When Ir growth on Ir(211) by thermal ALD, half-cycle A: IrF₆, half-cycle B: Si₂H₆ (doses: 10 Pa for 2 s then 100 Pa for 10 s, with 5 s purges) is calculated with a mean-field microkinetic model on RPBE//rev-vdW-DF2 (worse than guessing on published processes) (remark: this model missed its lab check; every site acts as a step edge in the model; some by-products' volatility is assumed; etching; that may be false, as this functional puts deposition too far uphill), the net growth per cycle of iridium at a deposition temperature of 100 °C is -440 atoms/nm², the net growth per cycle of iridium at a deposition temperature of 200 °C is -5300 atoms/nm², the net growth per cycle of iridium at a deposition temperature of 300 °C is -4500 atoms/nm² and the net growth per cycle of iridium at a deposition temperature of 400 °C is -4400 atoms/nm². We ran a mean-field microkinetic model on r2SCAN+rVV10//rev-vdW-DF2 (worse than guessing on published processes) on thermal ALD of IrSi on Si-terminated IrSi(011) (axes b < a < c) from IrCl(CO)3, then SiH2Cl2 (doses: 10 Pa for 2 s then 100 Pa for 10 s, with 5 s purges) (remark: this model missed its lab check; growth from the precursor alone may be false; the model has no sink for the precursor's carbon, so any that stays limits growth; some by-products' volatility is assumed; saturation is unsure, as dense layers rebuild the surface; self-limited growth, off the film's composition) and found that its net growth per cycle of iridium at a deposition temperature of 300 °C is 3.6 atoms/nm² and its net growth per cycle of silicon at a deposition temperature of 300 °C is 0.00 atoms/nm².